## single gas-phase pair of neutral Na and Au atoms, lowest electronic state found, relative to the separate atoms
scalar-relativistic ωB97M-V results
remark: not checked against measurements
interaction energy (1.2 Å apart): 44.54 eV
interaction energy (1.3 Å apart): 28.72 eV
interaction energy (1.4 Å apart): 18.31 eV
interaction energy (1.5 Å apart): 11.49 eV
interaction energy (1.6 Å apart): 6.951 eV
interaction energy (1.8 Å apart): 1.809 eV

## an isolated pair of neutral Se and Y atoms, lowest electronic state found, relative to the separate atoms
scalar-relativistic CCSD(T) results
remark: not checked against measurements; less sure, as one determinant describes the pair poorly
interaction energy (0.5 Å apart): 2114.9 eV
interaction energy (1.3 Å apart): 51.09 eV